Simulation summary

Task: estimate the r2SCAN+rVV10 result for CsTmS2 (R-3m, #166).
Answer: me* in the ab plane 0.42 m0 and c-axis electron effective mass 0.54 m0

Task: estimate the r²SCAN result for Tl2Cr2O7 (thallium dichromate) (P-1, #2).
Answer: electron effective mass at 13° from the normal to the bc plane 2.1 m0, electron effective mass me* at 13° to [011] 7.4 m0 and electron effective mass me* at 15° to [01−1] 8.5 m0

Task: estimate the r2SCAN+rVV10 result for C12H18Cl4N2OZn (P-1, #2).
Answer: me* at 7° from b 5.4 m0, electron effective mass at 18° from the normal to the bc plane 11 m0 and electron effective mass at 4° from c* 44 m0

Q: What does r²SCAN give for Rb3AgMo2O8 (P-3m1, #164)?
A: The me* in the ab plane is 5.3 m0 and the c-axis electron effective mass is 7.5 m0.

Q: What does r2SCAN+rVV10 give for ordered TlIn0.5Ga0.5Br2 (P2/m, #10)?
A: The effective electron mass in the b direction is 0.31 m0, the electron effective mass me* at 13° to [101] is 0.32 m0 and the electron effective mass me* at 12° to [10−1] is 0.33 m0.

Q: What does r2SCAN+rVV10 give for Sc2H2BrCl3 (P3m1)?
A: The me* in the ab plane is 4.0 m0 and the c-axis electron effective mass is 9.0 m0.

Task: estimate the r2SCAN+U result for NiSbO(PO4)2 (Pnma).
Answer: effective electron mass in the b direction 3.7 m0, electron effective mass along a 5.2 m0 and c-axis electron effective mass 5.6 m0

Q: What does r2SCAN+rVV10 give for Li2Hf(BO3)2 (P-3, #147)?
A: The me* in the ab plane is 1.5 m0 and the c-axis electron effective mass is 3.3 m0.

Task: estimate the r2SCAN+U result for Ag3Fe(AsO4)2 (C2/m, #12).
Answer: electron effective mass me* at 13° to [10−1] 0.35 m0, electron effective mass me* at 2° to [101] 0.36 m0 and effective electron mass in the b direction 0.43 m0

Task: estimate the r2SCAN+rVV10 result for Fr4HfS4 (I-42m, #121).
Answer: me* in the ab plane 0.38 m0 and c-axis electron effective mass 0.41 m0

Task: estimate the r²SCAN result for ZrO2 (zirconia) (Pnma, #62).
Answer: c-axis electron effective mass 0.81 m0, effective electron mass in the b direction 1.4 m0 and electron effective mass along a 1.6 m0

Q: What does r2SCAN+rVV10 give for ordered Ba0.5Sr2.5As2 (C2/m, #12)?
A: The electron effective mass along a is 0.40 m0, the effective electron mass in the b direction is 0.51 m0 and the c-axis electron effective mass is 0.77 m0.